Calculated properties

[HSE12s] LaAuIn5 (P4/mmm), neutral La-on-Au antisite, 28-atom cell: density of states within about 0.4 eV of the Fermi level = 0.435 states/eV per atom